Q: What does r2SCAN+rVV10 give for GdSb11As12Te36 (Cm) (remark: the magnetic order is undecided)?
A: The largest atomic magnetic moment is 7.03 Bohr magnetons, the magnetization is 0.04 T and the E(lowest non-FM order) − E(FM) is 0.0 meV per magnetic atom.

Q: What does r2SCAN+U+rVV10 give for nickel nitrate (Ni(NO3)2) (P-1)?
A: The largest atomic magnetic moment is 1.70 Bohr magnetons, the magnetization is 0.00 T and the E(lowest non-FM order) − E(FM) is -5 meV per magnetic atom.

Task: estimate the r2SCAN result for ordered Mg0.5Zn0.5Co (I4/mmm) (remark: the magnetic order is undecided).
Answer: largest atomic magnetic moment 1.48 Bohr magnetons, magnetization 0.60 T and absolute value of the spin polarization at EF 13 %

Task: estimate the r2SCAN result for Ag3Ni2Mn (Fd-3m).
Answer: largest atomic magnetic moment 3.54 Bohr magnetons, magnetization 0.58 T, absolute value of the spin polarization at EF 9 % and E(lowest non-FM order) − E(FM) 34 meV per magnetic atom

Q: What does r2SCAN give for VTiAlO4 (Imma)?
A: The largest atomic magnetic moment is 1.98 Bohr magnetons, the magnetization is 0.00 T and the E(lowest non-FM order) − E(FM) is -72 meV per magnetic atom.

Task: estimate the r2SCAN result for CoRe (P-6m2).
Answer: largest atomic magnetic moment 1.49 Bohr magnetons, magnetization 0.00 T, absolute value of the spin polarization at EF 0.00 % and E(lowest non-FM order) − E(FM) -23 meV per magnetic atom

Task: estimate the r2SCAN+U result for ZnFe2Se4O16 (P-1) (remark: the magnetic order is undecided).
Answer: largest atomic magnetic moment 4.03 Bohr magnetons, magnetization 0.11 T and E(lowest non-FM order) − E(FM) -2 meV per magnetic atom

Task: estimate the r2SCAN result for CmZn15GaGe15As24P8 (P1) (remark: the magnetic order is undecided).
Answer: largest atomic magnetic moment 6.62 Bohr magnetons, magnetization 0.06 T and E(lowest non-FM order) − E(FM) -0.1 meV per magnetic atom